* MnAl (Pm-3m), Be substituting for Mn, 25% Be: HSE06 DOS within ~0.4 eV of EF 0.230 states/eV per atom, spin polarization near the Fermi level -37.10 %, total spin magnetic moment of the cell 10.02 Bohr magnetons, max. atomic spin moment ms 3.690 Bohr magnetons